Computed values

the (11-20) AsBrCuGa surface (R3m) (6.1 Å film) was studied in PBE+D4, where its electron affinity equals 4.3 eV.